DFT results

[sX-LDA] GeSi₂Sn [Ama2, no. 40], (100) surface plane, 12.1 Å slab, dangling bonds saturated with H: ionization energy = 4.7 eV
[PET-OMAD-S (machine-learned potential)] BiGa₂Sb [P-4m2, no. 115], substitutional Sn impurity at the Bi site, 1 out of 8: ΔE_sub = 0.1 eV